Calculations on As substituting for Se (site 2 of 3) in Zn6SSe5 [Pmm2] (1 in 10) with PET-OMat-S (machine-learned potential) yield a substitution energy of 1.77 eV. With PET-OMAD-S (machine-learned potential), we obtain for Ti<sub>6</sub>In<sub>6</sub>P<sub>2</sub>N [C2/m] a polycrystalline shear wave velocity of 2.705 km s⁻¹ and a Debye temperature from elastic wave velocities of 339.9 K. Calculations on a neutral vacancy on the Fe sublattice in FeNi<sub>3</sub>S<sub>4</sub> [P-43m] (32-atom host supercell) with DFT-r2SCAN (remark: doubtful) yield an average outward displacement of the defect's nearest neighbors of -0.183 Å and a maximum displacement of a host atom from its unrelaxed position of 0.183 Å. Calculations on a (11-20)-oriented film of Zr<sub>3</sub>O (roughly 11 angstroms thick) with MVS yield a density of electronic states g(E) within roughly 0.2 eV on either side of the Fermi level of 0.747 states/eV per atom. Calculations on a neutral native S interstitial in Cd<sub>2</sub>HgZnS<sub>4</sub> [I-4] (32-atom host supercell) with DFT (LDA) yield a theoretical largest spacing between adjacent energy levels near the Fermi level of 0.456 eV and a theoretical energy gap between occupied and unoccupied states of 0.456 eV. With HSEsol, we obtain for SrAu<sub>3</sub>Sn<sub>3</sub> (0 1 0) [Pmmn] (11.2 Å thick layer) (remark: doubtful: it includes the strain energy of another functional's geometry) a surface energy per unit area of 0.85 J/m2. With DFT-PBEsol, we obtain for the (110) surface of Pt3Ni2Au [P4/mmm] (7.7 Å film) a workfunction of 5.44 eV. With r2SCAN+SOC, we obtain for the (311) surface of VIr3 [Pm-3m] (6.9 Å film) a density of electronic states g(E) within roughly 0.2 eV on either side of the Fermi level of 0.974 states/eV per atom. With DFT-r2SCAN, we obtain for LaAu<sub>2</sub>ZnGa<sub>2</sub> (11-20) [P-3m1] (4.4 Å thick layer) a density of electronic states g(E) within roughly 0.2 eV on either side of the Fermi level of 0.621 states/eV per atom. Calculations on Pt<sub>4</sub>Pd<sub>3</sub>Sb (1 0 0) [I4/mmm] (6.0 Å thick layer) with DFT-HSE06 (remark: doubtful: it includes the strain energy of another functional's geometry) yield a surface energy per unit area of 1.55 J/m2. Calculations on Cd<sub>4</sub>SnS<sub>4</sub>Se (11-20) [R3m] (7.8 Å thick layer) with TASK yield an E<sub>vac</sub> − E<sub>VBM</sub> of 4.91 eV. Calculations on a Ta dopant on a Ti site in ordered Hf<sub>0.2</sub>Ti<sub>0.8</sub>C [I4/m] (1 out of 12) with DFT-r2SCAN yield a density of electronic states g(E) within roughly 0.4 eV on either side of the Fermi level of 0.158 states/eV per atom. Calculations on Sr<sub>2</sub>In<sub>4</sub>O<sub>7</sub>N [Pma2] (dopant pair: middle) with DFT-r2SCAN (remark: doubtful: a label or description may not fit the structure that was computed) yield an energy change ΔE on forming the pair from isolated defects of 0.086 eV. With TM, we obtain for the (110) surface of Ir3Ni [Pmmm] (8.7 Å film) a density of electronic states g(E) within roughly 0.2 eV on either side of the Fermi level of 1.272 states/eV per atom. Calculations on SrRuNiO<sub>6</sub> (11-20) [P312] (5.0 Å thick layer) with DFT-HSE06 yield an EA of 5.46 eV. Calculations on a Sc dopant on a Ca site in CaIrFeGe<sub>2</sub> [I-4m2] (1 out of 5) with DFT-HSE06 yield a substitution energy of -0.01 eV. Calculations on Ta<sub>2</sub>NbMo<sub>8</sub> [C2/m] with DFT-r2SCAN yield a minimum atomic pair distance r<sub>min</sub> of 2.730 Å. Calculations on SrPd2Au4 [I4/mmm] with BLYP yield a density of electronic states g(E) within roughly 0.4 eV on either side of the Fermi level of 0.340 states/eV per atom. With SCAN, we obtain for Sr<sub>3</sub>SSe<sub>2</sub> [P-3m1] a theoretical largest spacing between adjacent energy levels near the Fermi level of 2.659 eV and a theoretical energy gap between occupied and unoccupied states of 2.659 eV. With LAK, we obtain for a neutral vacancy on the Sn sublattice in SnSi<sub>2</sub>N<sub>4</sub> [Cc] (28-atom supercell, referenced to the pure elements) (remark: doubtful: it includes the strain energy of another functional's geometry) a ΔE<sub>f</sub> of 6.58 eV. Calculations on a Bi dopant on a Se site in Be<sub>3</sub>ZnSe<sub>4</sub> [P-43m] (1 out of 32) with r2SCAN+D3(BJ) yield a total spin magnetic moment of the cell of 1 μB and a maximum site-projected spin moment of 0.179 μB. With optPBE-vdW, we obtain for Pd<sub>2</sub>InGa<sub>2</sub> [Cm] (remark: doubtful: it includes the strain energy of another functional's geometry) a mixing energy relative to Pd<sub>2</sub>In<sub>3</sub> and Pd<sub>2</sub>Ga<sub>3</sub> in the P-3m1 structure of 15.03 meV per atom. With HISS, we obtain for a Cd dopant on a Pd site (site 2 of 5) in MnPd<sub>14</sub>Ga [P4/mmm] (1 out of 28) (remark: doubtful) a total spin magnetic moment of the cell of 15.8 μB. Calculations on a neutral vacancy on the Au sublattice in Sr<sub>2</sub>Pt<sub>3</sub>AuSi<sub>4</sub> [P-4m2] (40-atom host supercell) with DFT-r2SCAN yield an average outward displacement of the defect's nearest neighbors of -0.048 Å and a maximum displacement of a host atom from its unrelaxed position of 0.086 Å. With MACE-MPA-0 (machine-learned potential), we obtain for Hf<sub>4</sub>CN<sub>3</sub> [P-3m1] a formation energy of -1.55 eV per atom. Calculations on Pd<sub>8</sub>Zn<sub>3</sub>P<sub>2</sub> (0 1 0) [Cmmm] (12.7 Å thick layer) with BEEF-vdW yield a density of electronic states g(E) within roughly 0.2 eV on either side of the Fermi level of 0.249 states/eV per atom. With DFT-HSE06, we obtain for Ir substituting for Ti in TiO2-II [Pbcn] (1 in 8) a theoretical energy gap between occupied and unoccupied states of 1.471 eV, a total spin magnetic moment of the cell of 1 μB and a maximum site-projected spin moment of 0.565 μB. With DFT-r2SCAN, we obtain for TaIrZn<sub>2</sub> [I-4m2] a lattice parameter along the a axis of 4.231 Å and a cell length c of 6.598 Å. With optB88-vdW, we obtain for Al<sub>2</sub>SiTe (1 1 0) [I-42d] (18.9 Å thick layer) (remark: doubtful: it includes the strain energy of another functional's geometry) a surface energy per unit area of 0.82 J/m2. With DFT-r2SCAN, we obtain for an In dopant on a Sc site (8-fold site) in Sc<sub>5</sub>Sb<sub>3</sub>S [P6<sub>3</sub>/mcm] (10% In doping) a lattice parameter along the a axis of 8.548 Å, a cell length c of 6.189 Å, an average of the 8 shortest interatomic distances from the doping site of 3.124 Å and a ΔV<sub>atom</sub>/V<sub>atom</sub> of 2.191 %. With DFT-HSE06, we obtain for Al<sub>2</sub>B<sub>3</sub>N<sub>5</sub> [Imm2] a theoretical largest spacing between adjacent energy levels near the Fermi level of 4.474 eV and a theoretical energy gap between occupied and unoccupied states of 4.474 eV. With DFT-PBEsol, we obtain for a (10-10)-oriented film of Mn<sub>2</sub>Fe<sub>3</sub>Al<sub>4</sub> (approximately 14 Å thick, indexed in the unit cell of the ordered structure) a workfunction of 4.24 eV.